Rh₈PdPt in No. 83 by r²SCAN+SOC => computed band gap Eg 0.00 eV
Al₂BP₃ in No. 156, at 3 gigapascals by PBE0 => computed band gap Eg 2.36 eV